Computed values

rev-vdW-DF2 gives monolayer WS2 on a polar monolayer of α-In2Se3-type Ga2S3 (2×2 on √3×√3 cells, rotated by 30°, the polar layer strained to fit, the polar layer's dipole away from WS2, which lies on its sixfold side) (remark: not checked against measurements) an energy of the WS2 valence-band top with respect to the polar layer's valence-band top of 1.069 eV, a WS2 VBM with respect to the vacuum level below the polar layer of -4.602 eV, an E_CBM(WS2) − E_CBM(polar layer) of 1.325 eV and a lowest conduction-band energy of WS2 referred to the vacuum on the polar-layer side of the heterostructure of -2.714 eV.
RPBE gives titanium–silicon divacancy in TiSi (titanium monosilicide) (Pnma) (remark: the same calculation in r2SCAN missed its lab check on diffusion in compounds) a migration barrier along the c axis relative to the lowest metastable state on the path of 1.47 eV.
r2SCAN+rVV10//rev-vdW-DF2 predicts that CH2C(C)OH adsorbed on Ir(211) (remark: the same calculation in rev-vdW-DF2 missed its lab check) has a ΔE_f (vs. CH4(g), H2O(g), H2(g)) of 2.58 eV.
RPBE//r2SCAN+rVV10 predicts that an inhibitor layer of butyltrihydroxysilane (bound by Si(nBu)(OH)3 → SiC4H11O3* + ½ H2) on bare TiN(100) (1.78 nm² cell) (remark: r2SCAN+rVV10 missed its lab check on layers' densities and losses; its electronic state is in doubt) has a saturation coverage θ_sat (filled until no sites remain or further molecules gain over 1.6 eV less than the first) of 4.5 molecules per nm².